Q: What does r²SCAN give for CaAgTe2 (P1)?
A: The volume is 29.6 Å³/atom.